DFT results

r2SCAN predicts that Re at the Σ5 (210)[001] symmetric tilt grain boundary in bcc W (substituting on the most compressed W site, one solute atom per 0.90 nm²) (remark: this method missed its lab check) has a ΔE_seg (bulk W substitutional reference, negative = exothermic segregation) of -0.44 eV.